| Formula | Space group | Theory | Remark | Energy of mixing from GeSe and PbSe in the R-3m structure [meV/atom] |
|---|---|---|---|---|
| PbGe$_{3}$Se$_{4}$ | Pm | DFT-HSE06 | doubtful: it includes the strain energy of another functional's geometry | 26.88 |